Calculated properties

hydrogen interstitial (H_i) in amorphous Sn-Zn oxide with Sn:Zn = 1:1 (H in a hydroxyl, charge state q = -1, hydroxyl O attached to Sn at 2.06 Å and to Zn at 2.19 Å, next O 2.02 Å from this H) was studied in r2SCAN (remark: a learned potential made the glass; this method's wavenumbers just missed their lab check), where its harmonic wavenumber of the O–H stretching mode equals 3713 cm^-1.

interstitial H in amorphous In-W oxide (In:W = 14:1) (charge +1, as a hydroxyl whose O is bonded to In at 2.21 Å, In at 2.29 Å, In at 2.31 Å, with the next O 1.62 Å from H) was studied in r2SCAN (remark: a learned potential made the glass; this method's wavenumbers just missed their lab check), where its harmonic wavenumber of the O–H stretching mode equals 2825 cm^-1, its R_O-H equals 1.011 Å and its Q_B(H) equals 0.62 e.